Q: What does GGA-PBEsol give for cadmium replacing indium (site 1 of 2) in ordered In₀.₄Ga₀.₄Al₀.₂As in No. 8 (substitution level 1/6)?
A: The a-axis lattice constant is 7.121 angstrom, the unit cell dimension b is 4.120 angstrom, the unit cell dimension c is 17.09 angstrom, the average bond length at the dopant site (4 nearest neighbors) is 2.567 angstrom and the ΔV/V (per-atom volumes) is -0.672 %.